Calculations on gaseous B(SMe)2 (name: bis(methanethiolato)boron) with ωB97M-V//ωB97X-D3(BJ) (remark: not checked against measurements) yield an adiabatic electron affinity of 1.02 eV.

Calculations on the conversion of [Cu(C3H4N2)(H2O)2]⁺ plus C3H4N2 to [Cu(C3H4N2)2]⁺ plus 2 H2O in aqueous medium (ligand, in any protonation state: imidazole) with ωB97M-V/SMD//B3LYP-D4 with 12 explicit outer waters plus a DLPNO-CCSD(T) correction found without them (remark: the same calculation in ωB97M-V/SMD missed its lab check; the method's mean absolute error on like measurements is 2.3 log units; a structure keeps a stray imaginary mode) yield a log10 of the binding constant at 25 °C of 7.9.

With r2SCAN+rVV10, we obtain for substrate-free 1L 2H-WSe2 containing an intralayer O interstitial (remark: not checked against measurements) a formation energy when neutral (from O2 gas) of -0.38 eV.

With DFT-PBEsol, we obtain for polar orthorhombic (Pca21) ZrO2 with La on 6.25% of the cation sites, Gd on 6.25% of the cation sites and compensating vacancies on 3.12% of the O sites (stress-free, one quasi-random Zr28La2Gd2O62 cell, single domain, axis 1 the long one and 3 along the polarization as counted from fluorite) (remark: not checked against measurements; the polar phase is strongly distorted; uncertain, as one strain is very soft) a piezoelectric constant d31 of 17.9 pm/V, a piezoelectric constant d32 of -8.6 pm/V, a piezoelectric constant d15 of 13.2 pm/V and a piezoelectric constant d24 of 30.3 pm/V.

Calculations on aniline adsorbed on TiN(111) capped by 1 ML O in the next-layer N positions, with one in three O bearing H (0.93 nm² cell) with r2SCAN+rVV10 yield a shortest distance from the molecule's N to the surface's H of 1.72 Å and a net Bader charge of the adsorbed molecule of 0.10 e.

Calculations on a slab model of the antipolar orthorhombic Pbca HfO2 (001) surface (free-standing, 5 cation layers) (indexed on a 10.0 × 5.2 × 5.0 Å cell, bare) with r2SCAN+rVV10 (remark: not checked against measurements) yield an effective coordination number in cation layer 1 (counted from the surface, mean of both faces) of 5.6, an effective coordination number in cation layer 2 (counted from the surface, mean of both faces) of 6.7 and an effective coordination number in cation layer 3 (counted from the surface, mean of both faces) of 6.7.

Calculations on gaseous IrO2F2⁻ (singlet, anion of: difluorodioxoiridium) with ωB97X-D3(BJ) yield a zero-point energy of 0.262 eV, a lowest harmonic wavenumber of 90 cm-1 and a highest harmonic wavenumber of 1063 cm-1.

Calculations on the etch step *Al + *H → AlH(g) (the Al is an adatom, and takes H from the terrace) on Al(111) with a terrace H density of 0.9 per nm² (1.10 nm² cell) with r2SCAN+rVV10 yield a zero-point correction to the reaction energy (to the separated products) of -0.06 eV.

With r2SCAN+rVV10, we obtain for a vacancy of N at the 180° domain wall on (11-20) in wurtzite AlN (the armchair inversion boundary, charge +1, one defect per 107 Å² of wall, wall moving held flat) (remark: not checked against measurements; uncorrected for its images' field, which can attract the wall) a barrier for the wall to step through the defect (easier direction) of 1.827 eV, a barrier for the wall to step through the defect (harder direction) of 1.827 eV, a highest overall climb for the wall to pass the defect (easier direction) of 2.282 eV and a highest overall climb for the wall to pass the defect (harder direction) of 2.304 eV.

With DFT (r2SCAN), we obtain for the asymmetric 40.5° grain boundary (5 -14 3)/(-5 -13 6) (Σ23) in CsCl-type RuAl a radius of the largest interstitial hole, to the nearest nucleus of 2.18 Å.

Calculations on wurtzite AlN with Lu on 4.17% of the cation sites (stress-free, one quasi-random Al46Lu2N48 cell) with DFT (LDA) yield a longitudinal sound speed along c at open circuit of 10.02 km/s.

Calculations on the reaction O-H* + Ru(EtCp)2 → O-Ru(EtCp)* + EtCpH (Ru(EtCp)2 = bis(ethylcyclopentadienyl)ruthenium) on amorphous InGaZnO4 with 6.9 OH/nm² (1.16 nm² cell, gas at 10 Pa) with transition-state theory on r2SCAN+rVV10 (remark: this method missed its lab check on sticking probabilities; crowded by its periodic images; one patch of a glass that a learned potential made; the slab has a lower form) yield a Arrhenius activation energy of the reaction from the adsorbed state (250 °C) of 1.87 eV, a log10 of the prefactor of the reaction from the adsorbed state in s⁻¹ (250 °C) of 12.3 and a log10 of the rate constant of the reaction from the adsorbed state in s⁻¹ (250 °C) of -5.7.

Calculations on the aqueous equilibrium [MoF2(H2O)4]⁺ + F⁻ ⇌ [MoF3(H2O)3] + H2O with LC-ωPBE-D3(BJ)/SMD//B3LYP-D4 with no outer waters (remark: the same calculation in ωB97M-V/SMD missed its lab check; the method's mean absolute error on like measurements is 8.8 log units) yield a log10 of the binding constant at 25 °C of 14.7.

With PBE0-D3(BJ), we obtain for the gas-phase reaction IrCp(CO)(PEt3) → IrCp(CO) + PEt3 (remark: not checked against measurements; a ground state's spin is unsure) a bond dissociation enthalpy at 298 K of 316.9 kJ/mol and a reaction entropy at 298 K and 1 bar of 206 J/(mol K).

Calculations on the gas-phase reaction Ga(OMe) → Ga + OMe with a collision-limit estimate on PBE0-D3(BJ) (remark: not checked against measurements) yield a log10 of an upper bound on the high-pressure rate constant in s⁻¹ (200 °C) of -26.0, a log10 of an upper bound on the high-pressure rate constant in s⁻¹ (300 °C) of -18.6 and a log10 of an upper bound on the high-pressure rate constant in s⁻¹ (400 °C) of -13.5.

Calculations on the reaction CH2NHCHC* → CHNHCHC* + H* on Ni(111) with optB88-vdW//rev-vdW-DF2 (remark: the same calculation in rev-vdW-DF2 missed its lab check) yield an activation barrier from the adsorbed reactant of 0.53 eV.

Calculations on the reaction CHCHCHCHC* → CHCHCH* + CHC* on Al/Ni-terminated NiAl(110) with RPBE//rev-vdW-DF2 (remark: not checked against measurements) yield a reaction energy (each species adsorbed separately) of 0.95 eV.

Calculations on CrB-type YSi (Cmcm) ((111) top surface, current in that plane and perpendicular to [1-10], single crystal with fully diffuse surfaces) with r2SCAN + a Boltzmann size-effect model (remark: not checked against measurements; its bulk resistivity comes from a calculation that missed its lab check) yield a thin-film resistivity at 295 K (5 nm thick) of 78.9 μΩ cm, a thin-film resistivity at 295 K (10 nm thick) of 60.7 μΩ cm and a thin-film resistivity at 295 K (20 nm thick) of 50.7 μΩ cm.

Calculations on an O atom (bonded to 2 In and 2 Zn; 3.03 Å from the defect) at an O vacancy holding one H (charge -1; as H on metal; the missing O was bonded to 2 In and 2 Zn; nearest metals Zn at 1.8 Å, In at 2.0 Å, Zn at 2.3 Å, In at 2.7 Å and In at 3.7 Å) in amorphous indium gallium zinc oxide with an atomic ratio of In:Ga:Zn = 5:1:6 with DFT (r2SCAN) (remark: not checked against measurements; a learned potential made the glass; it may ionize in a larger cell; metals trap two of the electrons, and in HSE06 such forms are almost never as stable as charge +1; without the cell's charged background, about 0.2 eV higher per unit of positive charge; with the core hole its sign may differ) yield an initial-state O 1s binding-energy shift (relative to its element's mean in the defect-free film) of 0.26 eV and an initial-state O 1s binding-energy shift (relative to the same atom without the defect) of -0.06 eV.

With DFT (r2SCAN), we obtain for Pt on Si's site next to interstitial F in diamond cubic Si (Fd-3m) (charge 0, C1 but nearly Cs symmetry) a bond length F-Si (the shortest at the defect, 64-site cell, one k-point) of 1.719 Å and a net spin moment of 1 μB.

Calculations on Mo on Ta's site in B-Ta2O5 (C2/c) (in the growth that favours it most, with chemical potentials relative to the elements of -1.09 eV for Mo and -4.25 eV for Ta) with r2SCAN with HSE06 band edges (remark: not checked against measurements) yield a formation energy with Fermi level at valence band top (charge +1) of -2.26 eV, a formation energy with Fermi level at valence band top (charge 0) of 0.78 eV, a formation energy with Fermi level at valence band top (charge -1) of 4.28 eV, a formation energy with Fermi level at valence band top (charge -2) of 7.94 eV and a formation energy with Fermi level in mid gap of 0.11 eV.

With r2SCAN on r2SCAN+rVV10 geometries, we obtain for intact adsorbed B2H6 on bare Pnma-NiSi(010) (shortest cell edge along b) (coverage 0.89 per nm²) (remark: the thin slab distorts; the surface is metastable, as it has a lower form; at best metastable, as a reacted form is lower; a bond of the surface opens) a work function with the adsorbate of 4.60 eV.

Calculations on an interstitial Li atom in fluorinated silicate glass (SiOF) containing 7% F (Fermi level at mid-gap) with PBEsol on r2SCAN geometries (remark: not checked against measurements; the glass is a bond-switching model) yield a most stable charge state of 1 e.

With HISS, we obtain for interstitial Fe in β-Si3N4 (P63/m) (net spin 3 μB at charge +1 and 2 μB at charge 0) (remark: such barriers missed their lab check, and real ones can be far lower) a classical capture barrier from the configuration-coordinate curves (electron capture at charge +1) of 0.16 eV and a Marcus capture barrier (electron capture at charge +1) of 0.13 eV.